Computed values

Within DFT (r2SCAN), BaZn3O4 (Pmn21) is found to have a net magnetization of 0.00 μB/atom.
A (100) slab of K3MoN3 (Cmcm, No. 63) was studied in DFT (r2SCAN), where its surface energy γ equals 0.72 J m⁻².
ScGeNbO6 (P-1) was studied in DFT (r2SCAN), where its calculated E_g equals 2.96 eV.
CaO4Ru (P-1, No. 2) was studied in DFT (r2SCAN), where its E_f equals -1.81 eV atom⁻¹.
Within DFT (r2SCAN), LuScCr4Si4 (P21/m) is found to have a volume of 15.2 A^3/atom.
InPtSi2 (P1, No. 1) was studied in DFT (r2SCAN), where its net magnetization equals 0.00 μB/atom.
Within r2SCAN+U, O6SiV3 (I41/amd, No. 141) is found to have an E_f of -2.53 eV atom⁻¹.
Cs3YAl2V8Si14O46 (P1) was studied in r2SCAN+U+rVV10 (remark: the magnetic order is undecided), where its net magnetization equals 0.05 μB/atom.
Within DFT (r2SCAN), Br3GeRb5Zn (C2/c, No. 15) is found to have a volume of 39.9 A^3/atom.
CrGaGeS5 (P2/c, No. 13) was studied in r2SCAN+rVV10 (remark: the magnetic order is undecided), where its highest magnetic moment on any atom equals 2.74 μB, its volume magnetization μ_0M equals 0.11 T and its energy of the lowest non-ferromagnetic order relative to the ferromagnetic state equals -1 meV per magnetic atom.
Within r2SCAN+rVV10, InPtS4 (P-3, No. 147) is found to have a calculated smallest direct band-gap energy E_g,dir of 0.13 eV.
GeMn3Si2Ti3 (P-62m, No. 189) was studied in DFT (r2SCAN), where its E_f equals -0.62 eV atom⁻¹.
Within DFT (r2SCAN), ZnGaAlAs2S (P3m1) is found to have a crystal density of 4.36 g/cm3, a signed distance to the hull of all other phases (positive above) of 33 meV/atom and a cohesion energy of 3.42 eV atom⁻¹.
Within DFT (r2SCAN), Ge3Ir5Sr (P63/m, No. 176) is found to have a crystal density of 14.25 g/cm3, a signed distance to the hull of all other phases (positive above) of 41 meV/atom, a cohesion energy of 5.88 eV atom⁻¹ and a DOS at E_F of 0.47 per eV per atom.
Cs2HgSnTe4 (I-42m, No. 121) was studied in r2SCAN+rVV10, where its calculated smallest direct band-gap energy E_g,dir equals 1.37 eV.
Within DFT (r2SCAN), a (110) slab of LiN4Nb2Ta (Pnn2, No. 34) is found to have a surface energy γ of 2.33 J m⁻².
Within r2SCAN+rVV10, TaPd2Se4 (Pnma) is found to have an E_f of -0.63 eV atom⁻¹.
Nb8O25Tc2 (I-4, No. 82) was studied in DFT (r2SCAN) (remark: the magnetic order is undecided), where its net magnetization equals 0.01 μB/atom.
Within DFT (r2SCAN), ordered IrSn0.5Si0.5 (Pmmn, No. 59) is found to have a shear modulus G of 81 GPa and a Young's modulus of elasticity of 214 GPa.
Ga2SiTe5 (C2, No. 5) was studied in r2SCAN+rVV10, where its E_f equals -0.23 eV atom⁻¹.
CoMn2O5 (Cmcm, No. 63) was studied in r2SCAN+U, where its volume equals 10.6 A^3/atom.
Within DFT (r2SCAN), AlIn2N2 (P21, No. 4) is found to have a crystal density of 6.08 g/cm3, a signed distance to the hull of all other phases (positive above) of 56 meV/atom, a cohesion energy of 4.23 eV atom⁻¹ and a DOS at E_F of 0.10 per eV per atom.
Within DFT (r2SCAN), Mn3MoN4 (I-42m, No. 121) (remark: not an altermagnet) is found to have a transport spin polarization for the optimal current direction of 0.00 %, a maximum altermagnetic spin splitting of 0.00 eV and an average AM spin splitting of 0.000 eV.
A15 PtTi3 was studied in DFT (r2SCAN), where its E_f equals -0.69 eV atom⁻¹.